Computed values

At the r2SCAN meta-GGA level, Mn6Co6Ga3Ge [R-3m] shows a shear modulus of elasticity of 71 GPa and an E-modulus of 184 GPa.

According to r2SCAN meta-GGA, Ra4Hf3O10(001) [I4/mmm, #139] has an IP of 3.60 eV.

According to r2SCAN meta-GGA, Ba2Sr(AsO4)2 [R-3m, #166] has a bulk modulus of 81 GPa.

At the diffusion Monte Carlo on cohesion (with LDA's fixed nodes) level, MgBe2Se3 [Cc, #9] shows an atomisation energy per atom calculated with diffusion QMC of 3.80 eV atom⁻¹.

At the r2SCAN+U level, Cs2Mo3O10 [C2/c, #15] shows an atomic volume of 19.6 A^3/atom.

According to r2SCAN meta-GGA, Ga4Al2O9 [P-1, #2] has a bulk modulus of 190 GPa.

According to r2SCAN+rVV10, La2SnTe(001) [C2/c, #15] has a surface energy of 0.68 J/m².

According to DFT (PBEsol), Ti2ZnIn [P4/mmm] has an atomic volume of 16.6 A^3/atom.

According to the RPA on formation and cohesion (on r2SCAN's orbitals), BeGeP2 [I-42d, #122] has a cohesive energy in the random-phase approximation of 3.82 eV atom⁻¹ and a formation energy from exact exchange plus RPA correlation (EXX+RPA) of -0.39 eV atom⁻¹.

According to DFT (PBEsol), CoSn [P213, #198] has a shear modulus of elasticity of 59 GPa and an E-modulus of 157 GPa.

At the r2SCAN meta-GGA level, Fe3Rh(211) [P4/mmm, #123] shows a workfunction of 4.15 eV.

At the r2SCAN meta-GGA level, Pd4Au4Cd(301) [I4/mmm, #139] shows a surface energy of 1.16 J/m².